Simulation summary

[r2SCAN+rVV10] Ge(111) surface with each topmost Ge atom bonded to one H atom, etch step (*Ge)3GeF + HF(g) → (*Ge)2GeF2 + *GeH (HF breaking the Ge-Ge back bond), 1.25 nm² cell: product Ge-F bond length (new bond) = 1.76 Å, product Ge-H bond length (new bond) = 1.54 Å